Calculated properties

crystal & space group & case & functional & result \\
\hline
INO$_2$Rb$_2$ & Cm & - & r2SCAN+rVV10 & total magnetic moment per atom 0.00 μ_B/atom \\
Ca$_2$I$_6$Si & R$\bar{3}$ & - & the Bethe-Salpeter equation (on r2SCAN's bands) & Bethe-Salpeter binding energy E$_b$ of the first singlet exciton 0.672 eV; energy separation from S$_1$ to the first bright excitonic state 0.000 meV; total oscillator strength per unit volume of the lowest-energy bright exciton 5.37 per nm³; f$_{osc}$ (first bright exciton, optimal polarization) 8.1 per nm³; singlet–triplet energy gap ΔE$_{ST}$ 765.1 meV \\
antimony selenide iodide & Pnma & - & a fit to the RPA's screening (on r2SCAN's bands) & screening wavenumber 1.18 Å⁻¹ \\
CsS$_3$Th$_2$ & P$\bar{3}$m1 & - & r²SCAN & formation energy per atom -2.01 eV atom⁻¹ \\
SrIn6Al & Fm-3m & wavelength: 532, thickness: 10 & GGA-PBEsol & smallest eigenvalue of the plasma frequency tensor 6.96 eV; reflectance at 532 nm 87 %; Q$_{LSP}$ (−ε′/ε″) at 532 nm 2.49; color coordinate L* 95; CIELAB a* 0.00; b* value 1 \\
Al$_2$BaZn$_2$ & I4/mmm & - & phonons alone in PBEsol, at 300 K & electron MFP at 300 K 8.0 nm \\
Rb₃Ga₄AsBr₁₂ & No. 197 & - & an optimally tuned hybrid with spin-orbit coupling & theoretical band gap E$_g$ 5.69 eV \\
BaCu2Sb2 & I4/mmm & - & r2SCAN, from the optical spectrum & plasma frequency of the Drude term 2.91 eV \\